| crystal | space group | functional | remark | energy relative to the Fmm2 order [meV/atom] |
|---|---|---|---|---|
| Ga2Al2SbPAs2 | C2 | DFT-r2SCAN | - | 8.653 |
| Li3PS2Se2 | P21, #4 | r²SCAN+SOC | doubtful: it includes the strain energy of another functional's geometry | -2.367 |